First-principles data

| formula | space group | theory | volume [Å³ per atom] |
|---|---|---|---|
| Zr4BN3 | Cmcm | r²SCAN | 12.4 |
| Mn2SrF6 | Pnma | r2SCAN+U+rVV10 | 14.2 |
| Al5Cu5Y2 | Pmmm | r²SCAN | 16.0 |
| NiLaB3O7 | Cmme | r2SCANh | 9.1 |